Simulation summary

An In atom (neighbours O at 2.08, 2.10, 2.11, 2.12 and 2.27 Å; nearest metal Zn at 3.00 Å) in low-density amorphous InGaZnO₄ (4.75 g/cm³) (defect-free quenched configuration #8) was studied in LAK ΔSCF on r2SCAN geometries (remark: not checked against measurements; a learned potential made the glass), where its In 3d core-level shift (CLS) from the mean In binding energy in the pristine film equals -0.13 eV.